Crystal, Space group, System, Functional, Remark, Result
Pb₂NbSnO₆, I4mm, -, SCAN, doubtful: it includes the strain energy of another functional's geometry, ΔEf -1.8 eV/atom
NbTa2C3, P-3m1, -, r²SCAN, -, theoretical density 12.15 g/cm³; average distance from each atom to its closest neighbor 2.228 Å; unit-cell parameter a 3.161 Å; cell length c 7.755 Å; Nb-site bond length averaged over the 6 nearest neighbours 2.248 Å
Ti₄MoN₅, C2/m, -, PBE, -, density of states within about 0.2 eV of the Fermi energy 0.380 states/eV per atom
HfMoN₂, P4/mmm, on the lattice of TiMoN2, PET-OMAD-S (machine-learned potential), -, shear modulus (VRH average) 173.2 GPa; polycrystalline Young's modulus (Hill) 461.6 GPa; C11 682.1 GPa; C12 509.4 GPa; C13 186.7 GPa; C33 1012 GPa
Zn₅SSe₂Te₂, R3m, -, PBEsol, -, calculated band-gap energy 0.4 eV
hexagonal boron nitride, -, +1.5% biaxial strain in the (0001) plane, r2SCAN+rVV10, -, energy difference ΔE with respect to the unstrained lattice 12.99 meV atom⁻¹; mean in-plane normal stress in the tension-positive convention 15.74 GPa
TiIrBr₆, C2/c, -, HSE06, -, net magnetization 0.1 μB per atom
CoCdCr₄O₈, F-43m, on the lattice of CoZnCr4O8, HSE06, -, maximum atom-resolved spin moment 2.903 Bohr magnetons
Au₂PbPSb, Amm2, -, SevenNet-0 (machine-learned potential), -, ΔEf 0.0 eV/atom
Ta₆VC₇, Immm, -, PBEsol, -, ΔEf -0.6 eV/atom
VNbO4, Cmmm, -, PBEsol, -, density of states within about 0.2 eV of the Fermi energy 0.564 states/eV per atom; spin polarization around the Fermi energy 82.44 %
InCrV₂O₈, C2/m, -1% biaxial strain in the (001) plane, PBEsol, -, distance from V to its farthest first-shell neighbor 1.777 Å; lattice strain perpendicular to the (001) planes 0.806 %
Cs₂SnPbI₆, P4/mmm, -, PBEsol, -, shear modulus (VRH average) 7.97 GPa; polycrystalline Young's modulus (Hill) 20.83 GPa; C11 28.53 GPa; C12 20.71 GPa; C13 4.60 GPa; C33 44.18 GPa
anti-CdCl2-type cesium oxide, R-3m, "+2.4% biaxial strain in the (0001) plane, other dimensions held", r²SCAN, -, average distance from each atom to its closest neighbor 2.881 Å; shortest Cs nearest-neighbour distance 2.881 Å; distance from Cs to its farthest first-shell neighbor 2.881 Å
NbZn₂, Fd-3m, -, r2SCAN+SOC, -, incompressibility 156 GPa
Ag2MgHgAs2S6, P1, -, mBJ, -, directionally averaged hole effective mass (harmonic mean) 1.323 m_0